Computed values

r²SCAN run on substitutional Cl on the O site in amorphous In-Ga-O (In:Ga = 1:5) (remark: a learned potential made the glass; not checked against measurements) finished: standard deviation over sites of the reaction energy of filling the O vacancy (from ½Cl2, charge 0 when empty and +1 when filled, Fermi level at the conduction band minimum) = 0.46 eV
HSE06 (relaxed in HSE06) run on Cl on O's site in amorphous In-Ga-Zn oxide (In:Ga:Zn = 2:3:1) (remark: a learned potential made the glass; not checked against measurements; the sites that gave a value needn't be typical) finished: standard deviation over sites of the reaction energy of filling the O vacancy (from ½Cl2, charge +2 when empty and +1 when filled, Fermi level at the conduction band minimum) = 0.49 eV
HSE06 (relaxed in HSE06) run on substitutional F on the O site in amorphous In-Zn-O (In:Zn = 1:2) (remark: a learned potential made the glass; not checked against measurements) finished: standard deviation over sites of the reaction energy of filling the O vacancy (from ½F2, charge +2 when empty and +1 when filled, Fermi level at the conduction band minimum) = 0.80 eV
HISS run on fluorine substituting for oxygen in amorphous indium gallium zinc oxide (In:Ga:Zn = 5:1:6) (remark: a learned potential made the glass; not checked against measurements; the sites that gave a value needn't be typical) finished: standard deviation over sites of the reaction energy of filling the O vacancy (from ½F2, charge +2 when empty and +1 when filled, Fermi level at the conduction band minimum) = 0.54 eV